Calculated properties

crystal, symmetry, system, theory, formation energy with Fermi level in mid gap [eV]
alpha-Mg3As2, -, "Mg vacancy defect, in the growth limit that most favours this defect", r2SCAN with HSE06 band edges, 1.84
MgHg3Te4, P-43m, "Li on Hg's site, in the growth that favours it most", r2SCAN+rVV10 with HSE06 band edges, 0.40